B1 Ho1 Mn1 O4 [Pmc2_1] by PBE+U → volume 12.2 Å³ per atom
Al1 N1, -0.8% uniaxial strain along [0001] by PET-OMat-S (machine-learned potential) → lowest optical phonon at the zone centre (negative if imaginary) 233.6 cm⁻¹